an isolated slab with 8 metal-atom layers built from bulk P21/c ZrO2 in the (110) orientation (pristine surface, (2×1) cell) was studied in r²SCAN+rVV10 (remark: not checked against measurements), where its surface stress along the cell's 10.58 Å edge (positive if tensile) equals -2.69 N/m, its surface stress perpendicular to the cell's 10.58 Å edge (positive if tensile) equals 1.63 N/m and its magnitude of the shear surface stress along the cell's 10.58 Å edge equals 0.20 N/m.